Simulation summary

rhombohedral Ba2Pt6InAs (space group R-3m) / r²SCAN / quadrupole coupling size (In): 393 MHz / highest NQR line (In): 65.4 MHz / field gradient Vzz (As): 1.33 ×10²¹ V/m² / field gradient's asymmetry (As): 0.00 / quadrupole coupling size (As): 9.99 MHz / highest NQR line (As): 5.00 MHz
orthorhombic MgCrB14 (space group Imma) / r²SCAN / quadrupole coupling size (Cr): 20.0 MHz / highest NQR line (Cr): 10.1 MHz
tetragonal MgNi2Zn2 (space group P4/mbm) / r²SCAN / quadrupole coupling size (Ni): 5.45 MHz / highest NQR line (Ni): 2.75 MHz / field gradient Vzz (Zn): -3.26 ×10²¹ V/m² / field gradient's asymmetry (Zn): 0.14 / quadrupole coupling size (Zn): 9.61 MHz / highest NQR line (Zn): 2.87 MHz
hexagonal CaCuSi (space group P63/mmc) / r²SCAN / quadrupole coupling size (Cu): 16.7 MHz / highest NQR line (Cu): 8.36 MHz
orthorhombic CsNiPu2Se4 (space group Cmcm) / r2SCAN+rVV10 / quadrupole coupling size (Ni): 34.4 MHz / highest NQR line (Ni): 19.4 MHz
monoclinic MnCoP6 (space group C2/m) / r²SCAN / quadrupole coupling size (Co): 22.7 MHz / highest NQR line (Co): 4.85 MHz
La2MgAl (space group P4/mmm) / r²SCAN / quadrupole coupling size (Mg): 2.96 MHz / highest NQR line (Mg): 0.889 MHz / field gradient Vzz (Al): -1.44 ×10²¹ V/m² / field gradient's asymmetry (Al): 0.00 / quadrupole coupling size (Al): 5.11 MHz / highest NQR line (Al): 1.53 MHz
ZrMn11B (space group P1) / r²SCAN / quadrupole coupling size (B): 0.938 MHz / highest NQR line (B): 0.514 MHz
RbKTe5 (space group Cm) / r2SCAN+rVV10 / quadrupole coupling size (K): 1.14 MHz / highest NQR line (K): 0.589 MHz
monoclinic RbV2WO8 (space group C2/m) / r2SCAN+U / quadrupole coupling size (V): 2.15 MHz / highest NQR line (V): 0.427 MHz / field gradient Vzz (W): 15.2 ×10²¹ V/m² / field gradient's asymmetry (W): 0.15
tetragonal CsKEu2Sb2 (space group P4mm) / r2SCAN+rVV10 / quadrupole coupling size (K): 0.796 MHz / highest NQR line (K): 0.398 MHz / field gradient Vzz (Eu): 5.05 ×10²¹ V/m² / field gradient's asymmetry (Eu): 0.07 / quadrupole coupling size (Eu): 110 MHz / highest NQR line (Eu): 33.0 MHz
Rb2HfBr4Cl2 (space group C2/m) / r2SCAN+rVV10 / quadrupole coupling size (Hf): 1003 MHz / highest NQR line (Hf): 215 MHz / field gradient Vzz (Br): 12.1 ×10²¹ V/m² / field gradient's asymmetry (Br): 0.17 / quadrupole coupling size (Br): 90.3 MHz / highest NQR line (Br): 45.4 MHz
Gd2Cu(SO4)2(TeO3)2 (space group P-1) / r2SCAN+U / quadrupole coupling size (S): 3.10 MHz / highest NQR line (S): 1.78 MHz
trigonal RbSrPuCl6 (space group P-31c) / r2SCAN+U / quadrupole coupling size (Sr): 16.5 MHz / highest NQR line (Sr): 2.75 MHz / field gradient Vzz (Cl): 3.27 ×10²¹ V/m² / field gradient's asymmetry (Cl): 0.91 / quadrupole coupling size (Cl): 6.47 MHz / highest NQR line (Cl): 3.65 MHz
monoclinic Sr2ScUS6 (space group P21/c) / r²SCAN / quadrupole coupling size (Sc): 4.50 MHz / highest NQR line (Sc): 0.959 MHz
hexagonal PrNHCl (space group P63mc) / r²SCAN / quadrupole coupling size (H): 0.255 MHz / highest NQR line (H): 0.191 MHz / field gradient Vzz (Cl): 2.00 ×10²¹ V/m² / field gradient's asymmetry (Cl): 0.00 / quadrupole coupling size (Cl): 3.95 MHz / highest NQR line (Cl): 1.98 MHz
rhombohedral LiBa3SbO6 (space group R-3c) / r²SCAN / quadrupole coupling size (Ba): 64.3 MHz / highest NQR line (Ba): 35.3 MHz / field gradient Vzz (Sb): -0.93 ×10²¹ V/m² / field gradient's asymmetry (Sb): 0.00 / quadrupole coupling size (Sb): 12.2 MHz / highest NQR line (Sb): 3.65 MHz
triclinic RbBiHg2Br8 (space group P-1) / r2SCAN+rVV10 / quadrupole coupling size (Bi): 145 MHz / highest NQR line (Bi): 23.7 MHz
Na3ScAl2Se6 (space group C2/m) / r²SCAN / quadrupole coupling size (Al): 0.247 MHz / highest NQR line (Al): 0.071 MHz
cubic Rb2NaRuF6 (space group Fm-3m) / r²SCAN / quadrupole coupling size (Na): 0.493 MHz / highest NQR line (Na): 0.246 MHz / field gradient Vzz (Ru): -23.8 ×10²¹ V/m² / field gradient's asymmetry (Ru): 0.00 / quadrupole coupling size (Ru): 265 MHz / highest NQR line (Ru): 79.6 MHz
trigonal CaPtV2O8 (space group P-3m1) / r²SCAN / quadrupole coupling size (V): 0.821 MHz / highest NQR line (V): 0.176 MHz
tetragonal La2Sc2Si2O (space group I4/mmm) / r²SCAN / quadrupole coupling size (O): 0.887 MHz / highest NQR line (O): 0.266 MHz
monoclinic InTaOBr2Cl2 (space group C2) / r2SCAN+rVV10 / quadrupole coupling size (Ta): 4532 MHz / highest NQR line (Ta): 963 MHz / field gradient Vzz (O): -1.00 ×10²¹ V/m² / field gradient's asymmetry (O): 0.98 / quadrupole coupling size (O): 0.619 MHz / highest NQR line (O): 0.164 MHz
AlReCl8 (space group Cmcm) / r2SCAN+rVV10 / quadrupole coupling size (Re): 1131 MHz / highest NQR line (Re): 339 MHz